Compound; Method; Result
Ga_Si at the a-Ti0.50(Si,Ge)0.50/Si0.5Ge0.5 interface (wide sample 1, layer 3, site 1, nearest neighbors: 2 Ge, 2 Si); a tunnelling model on HSE06 (VASP, unrelaxed); log10 of the contact resistivity in Ω cm² -9.21
carbon jump from O-site NH via Si⁴⁺ to O, around site 8 (Si-O-Si bond angles 129° and 153°) in model A of the Si(110)/SiO2 interface strained by -9.0%; PET-MAD (a learned potential); "formation energy relative to the atom in crystalline Si 3.43 eV; energy change in the hop -0.161 eV"